{"formula": "In15PdAg16Te24Se8", "sg": "P1, #1", "xc": "r2SCAN+rVV10", "magnetic moment [μB/atom]": 0.00}
{"formula": "ω-Zr", "sg": "P6/mmm", "xc": "r2SCAN", "magnetic moment [μB/atom]": 0.00}
{"formula": "Be8Cd8Si16BiAs31", "sg": "P1, #1", "xc": "r2SCANh", "magnetic moment [μB/atom]": 0.00}
{"formula": "PdTi2N", "sg": "P6_3/mmc, #194", "xc": "r2SCAN", "magnetic moment [μB/atom]": 0.00}
{"formula": "CdLaCsSe3", "sg": "Cmcm, #63", "xc": "r2SCAN+rVV10", "magnetic moment [μB/atom]": 0.00}
{"formula": "ZnPt2Ba3", "sg": "Pnma, #62", "xc": "r2SCAN", "magnetic moment [μB/atom]": 0.00}
{"formula": "BiInSe3", "sg": "Pnma", "xc": "r2SCAN+rVV10", "magnetic moment [μB/atom]": 0.00}
{"formula": "Sn3TeS2", "sg": "P-3m1", "xc": "vdW-DF3-opt2", "magnetic moment [μB/atom]": 0.00}